First-principles data

Formula; Space group; System; Theory; Remark; Result
rhombohedral PbHgTe2; R3m, No. 160; under biaxial strain of +3.6% in the (0001) plane, other dimensions fixed; r2SCAN+D3(BJ); -; "hole effective mass mh* harmonically averaged over directions 0.553 mₑ; strain-induced change in total energy 19.81 meV per atom; ⟨σ∥⟩ (tension positive) 2.190 GPa"
SnSiSe4; C2; -1.5% biaxial strain in the (010) plane; DFT-PBEsol; -; "hole effective mass mh* harmonically averaged over directions 0.830 mₑ; strain-induced change in total energy 0.969 meV per atom; ⟨σ∥⟩ (tension positive) -0.315 GPa"
Ga6AlP3As4; R3m; -1.5% uniaxial strain along [11-20]; DFT-r2SCAN; -; hole effective mass mh* harmonically averaged over directions 0.209 mₑ
h-BN; -; -; DFT (LDA); doubtful; hole effective mass mh* harmonically averaged over directions 0.870 mₑ
rhombohedral ordered Mg0.2Zn0.8O; R3m, No. 160; -; DFT (LDA); -; hole effective mass mh* harmonically averaged over directions 0.524 mₑ
MgCdZnS3; P3m1; -; DFT-PBEsol; doubtful; hole effective mass mh* harmonically averaged over directions 0.633 mₑ
monoclinic Y4AsO4Cl; P2/m, No. 10; uniaxially strained by -0.5% along [010]; DFT-PBE; doubtful; hole effective mass mh* harmonically averaged over directions 0.684 mₑ
GeC2O6; C222; -; DFT-r2SCAN; doubtful; hole effective mass mh* harmonically averaged over directions 2.252 mₑ
hexagonal KCaCO3F; P-6m2, No. 187; (0001) biaxial strain, ε = +2%; DFT-PBE; doubtful; hole effective mass mh* harmonically averaged over directions 1.681 mₑ
orthorhombic Pb2BiTaO6; Pmm2, No. 25; pressurized to 6 GPa; rev-vdW-DF2; -; hole effective mass mh* harmonically averaged over directions 0.605 mₑ
tetragonal SrCdF4; P4/nmm, No. 129; -; GLLB-SC; -; hole effective mass mh* harmonically averaged over directions 2.099 mₑ
tetragonal YSi2NbO8; I-4m2, No. 119; -; DFT-PBE; -; "hole effective mass mh* harmonically averaged over directions 2.508 mₑ; VRH shear modulus G 89.83 GPa; isotropic Young's modulus in the Voigt–Reuss–Hill (VRH) scheme 233.0 GPa; c11 351.9 GPa; c12 52.21 GPa"
tetragonal ordered PbZr0.5Ti0.5O3; P4mm, No. 99; under biaxial strain of +2.4% in the (001) plane, other dimensions fixed; DFT-r2SCAN; -; hole effective mass mh* harmonically averaged over directions 0.625 mₑ
monoclinic MgCdZnO3; P21, No. 4; -; mBJ; -; hole effective mass mh* harmonically averaged over directions 1.378 mₑ
rhombohedral ordered K0.5Li0.5NbO3; R3, No. 146; -; vdW-DF-C09; -; hole effective mass mh* harmonically averaged over directions 1.650 mₑ
orthorhombic Si2N2O; Cmc21, No. 36; uniaxially strained by +2% along [100]; SCAN; -; hole effective mass mh* harmonically averaged over directions 2.027 mₑ
kesterite MgCu2SnS4; -; uniaxially strained by +0.75% along [001]; GLLB-SC; -; hole effective mass mh* harmonically averaged over directions 0.447 mₑ
orthorhombic KScZr2O6; Amm2, No. 38; -; PW91; -; hole effective mass mh* harmonically averaged over directions 1.797 mₑ
trigonal Mg6S4TeSe; P3, No. 143; (0001) biaxial strain, ε = -1.2%; DFT-PBEsol; doubtful; hole effective mass mh* harmonically averaged over directions 0.674 mₑ
cubic RbPbI3; Pm-3m; on the lattice of CsPbI3; MS2; -; hole effective mass mh* harmonically averaged over directions 0.124 mₑ
rhombohedral ordered AlIn0.5Ga0.5O3; R3, No. 146; -; DFT-PBE; doubtful; hole effective mass mh* harmonically averaged over directions 1.998 mₑ
tetragonal HfSn3O8; P-42m, No. 111; pressurized to 4 GPa; revPBE; doubtful; hole effective mass mh* harmonically averaged over directions 1.445 mₑ
cubic HfO2; Fm-3m, No. 225; -; DFT-r2SCAN; -; hole effective mass mh* harmonically averaged over directions 0.711 mₑ
rhombohedral ordered Ga0.75Al0.25P; R3m, No. 160; pressurized to 6 GPa; r2SCAN+rVV10; -; hole effective mass mh* harmonically averaged over directions 0.298 mₑ